Calculated properties

Calculations on an O atom (bonded to 2 In and 1 Ga; 3.54 Å from the defect) at interstitial H (charge +1; as a hydroxyl; nearest metals In at 2.7 Å, In at 2.8 Å, In at 3.0 Å, Ga at 3.2 Å and Ga at 3.3 Å) in amorphous InGaZnO4 of low density (5.53 g/cm³) with HSE06 on r2SCAN geometries (remark: such values missed their lab check; a learned potential made the glass; includes a lasting rearrangement of the glass) yield a C_Q(¹⁷O) of 4.31 MHz.
Calculations on an O atom (bonded to 2 In, 1 Ga and 1 Zn at 1.87 to 2.36 Å) in amorphous multicomponent oxide with In, Ga and Zn cations in a mole ratio of 2:1:1 (defect-free, quenched sample 8) with LAK on r2SCAN geometries (remark: such values missed their lab check; a learned potential made the glass) yield a C_Q(¹⁷O) of -2.27 MHz.
With HSE06 on r2SCAN geometries, we obtain for an O atom (bonded to 4 In; 3.19 Å from the defect) at an O vacancy holding one H (charge -1; as H on metal; the missing O was bonded to 4 In; nearest metals In at 1.7 Å, In at 2.3 Å, In at 2.4 Å, In at 2.7 Å and In at 3.2 Å) in amorphous In-Ga oxide (In:Ga = 3:1) (remark: such values missed their lab check; a learned potential made the glass; it may ionize in a larger cell; metals trap two of the electrons, and in HSE06 such forms are almost never as stable as charge +1) a C_Q(¹⁷O) of 3.78 MHz.
Calculations on an O atom (bonded to 1 In, 1 Ga and 2 Zn; 3.51 Å from the defect) at interstitial H (charge +1; as a hydroxyl; nearest metals Zn at 2.3 Å, Zn at 2.4 Å, Zn at 2.8 Å, Zn at 2.9 Å and In at 2.9 Å) in amorphous multicomponent oxide with In, Ga and Zn cations in a mole ratio of 1:3:6 with r2SCAN (remark: such values missed their lab check; a learned potential made the glass) yield a C_Q(¹⁷O) of 1.87 MHz and an electric field gradient asymmetry parameter of 0.52.
With LAK on r2SCAN geometries, we obtain for an O atom (bonded to 4 Zn at 1.88 to 1.99 Å) in amorphous indium-zinc oxide (1:5 In:Zn) (defect-free, quenched sample 5) (remark: such values missed their lab check; a learned potential made the glass) a C_Q(¹⁷O) of -1.59 MHz.
With r2SCAN, we obtain for an O atom (bonded to 3 Ga; 2.44 Å from the defect) at an O vacancy (charge +2; the missing O was bonded to 1 In and 3 Ga; nearest metals Ga at 2.2 Å, Ga at 2.3 Å, Ga at 2.3 Å, In at 2.7 Å and Ga at 3.0 Å) in amorphous In-Ga oxide (In:Ga = 1:1) (remark: such values missed their lab check; a learned potential made the glass) a C_Q(¹⁷O) of 6.54 MHz and an electric field gradient asymmetry parameter of 0.07.
Calculations on an O atom (bonded to 4 In; 3.78 Å from the defect) at two interstitial H from a split H2 (charge 0; as one H on metal and a hydroxyl; the metals nearest to either H are In at 1.9 Å, In at 2.0 Å, In at 2.5 Å, In at 2.6 Å and In at 2.7 Å) in amorphous In-Ga-Zn oxide (In:Ga:Zn = 10:1:1) with HSE06 on r2SCAN geometries (remark: such values missed their lab check; a learned potential made the glass) yield a C_Q(¹⁷O) of 2.57 MHz.
Calculations on an O atom (bonded to 2 Ga and 2 Zn at 1.88 to 2.14 Å) in amorphous In-Ga-Zn oxide (In:Ga:Zn = 1:2:1) (defect-free, quenched sample 5) with r2SCAN with semicore states (remark: such values missed their lab check; a learned potential made the glass; the sign means little, as η is near 1) yield a C_Q(¹⁷O) of 1.79 MHz.